Computed values

* the aqueous cleavage of the Si-N bond of Si(NH2)F2-N(SiH3)2 (a cluster model of silicon nitride) by two HF, 3 further explicit waters, etchant at 1 mol/L, its parts already together, associative path: ωB97M-V/C-PCM//B3LYP-D4 (remark: this method missed its lab check; the change with temperature is unreliable; rough, as its top isn't a saddle; ωB97M-V's Si-N barriers are far below those from measured etch rates) log10 of the Eyring rate constant per bond (s⁻¹) at 80 °C and 1 M preassociated etchant 5.0
* wet-etch step in which aqueous F⁻ breaks the Ga-N bond of the GaN cluster model GaF2(H2O)-NHGa(OH)2(H2O), 3 additional explicit H₂O, etchant at 1 mol L⁻¹, path starting with binding of the new group at the metal center: r2SCAN-D4/SMD//B3LYP-D4 (remark: this method missed its lab check; the change with temperature is unreliable; the metal has fewer neighbors than in many solids, so may react far more easily than its film; the metal may hold too few waters; ωB97M-V's barriers on metals are below measured ones; forms with a further bridge, which can be much lower, were left out) log10(k_Eyring/s⁻¹) per bond at 80 °C with 1 mol/L etchant 4.2
* the aqueous cleavage of the Si-N bond of Si(NH2)2(OH)-NHSiH3 (a cluster model of silicon nitride) by water, 2 further explicit waters, in pure water, associative path: DLPNO-CCSD(T)/CBS//B3LYP-D4 plus ωB97M-V/SMD solvation (remark: this method missed its lab check; the change with temperature is unreliable; ωB97M-V's Si-N barriers are far below those from measured etch rates) decadic logarithm of the Eyring–Polanyi rate per bond in s⁻¹ at 80 °C in neat water 0.4, decadic logarithm of the Eyring–Polanyi rate per bond in s⁻¹ at 160 °C in neat water 1.0
* Si-O hydrolysis of Si(OH)3-OAl(OH)2(H2O)(aq) by H2O (Al silicate cluster), associative mechanism, in pure water, 3 extra water molecules treated explicitly: ωB97M-V/C-PCM//B3LYP-D4 (remark: this method missed its lab check; the change with temperature is unreliable; the metal has fewer neighbors than in many solids, so may react far more easily than its film; the metal may hold too few waters; forms with a further bridge, which can be much lower, were left out) decadic logarithm of the Eyring–Polanyi rate per bond in s⁻¹ at 80 °C in neat water 1.4, decadic logarithm of the Eyring–Polanyi rate per bond in s⁻¹ at 160 °C in neat water 2.8
* wet-etch reaction in which liquid water breaks the Si-Si bond of silicon modeled as a Si(OH)3-SiH2SiH3 cluster, associative mechanism, in pure water, 3 extra water molecules treated explicitly: LC-ωPBE-D3(BJ)/SMD//B3LYP-D4 (remark: this method missed its lab check; the change with temperature is unreliable) decadic logarithm of the Eyring–Polanyi rate per bond in s⁻¹ at 80 °C in neat water -4.1, decadic logarithm of the Eyring–Polanyi rate per bond in s⁻¹ at 160 °C in neat water -2.6
* aqueous-phase scission of the titanium–oxygen bond in Ti(OH)3-OTi(OH)3 (a molecular model for TiO2) by HF, 2 additional explicit H₂O, etchant at 1 mol L⁻¹, path starting with binding of the new group at the metal center: r2SCAN-D4/SMD//B3LYP-D4 (remark: this method missed its lab check; the change with temperature is unreliable; the metal has fewer neighbors than in many solids, so may react far more easily than its film; the metal may hold too few waters; ωB97M-V's barriers on metals are below measured ones; forms with a further bridge, which can be much lower, were left out) log10(k_Eyring/s⁻¹) per bond at 80 °C with 1 mol/L etchant 4.1
* aqueous Si-Ge scission with HF2⁻ as the etching species (Si(GeH3)(OH)F-GeH3 cluster for SiGe), associative attack at 1 molar etchant, with 3 more water molecules included explicitly: LC-ωPBE-D3(BJ)/SMD//B3LYP-D4 (remark: this method missed its lab check; the change with temperature is unreliable; the vibrations don't confirm a saddle; ωB97M-V's barriers for Ge and SiGe are far above those from measured etch rates) log10(k_Eyring/s⁻¹) per bond at 80 °C with 1 mol/L etchant 2.0
* aqueous cleavage of the Si-H bond of SiH(NH2)2-H (a cluster model of hydrogen-rich nitride or polysilazane) by water, associative mechanism, in pure water, 3 extra water molecules treated explicitly: PBE0-D3(BJ)/SMD//B3LYP-D4 (remark: this method missed its lab check; the change with temperature is unreliable; another path, with a much lower barrier, may be taken instead) decadic logarithm of the Eyring–Polanyi rate per bond in s⁻¹ at 80 °C in neat water 2.1, decadic logarithm of the Eyring–Polanyi rate per bond in s⁻¹ at 160 °C in neat water 2.7